Calculated properties

Ca2CdSb (space group Amm2) was studied in GGA-PBEsol, where its volume equals 29 Å³ per atom.

Ta3Ga2 (space group P4/mbm, no. 127) was studied in DFT-LDA, where its density of states within about 0.2 eV of the Fermi level equals 0.331 states/eV per atom.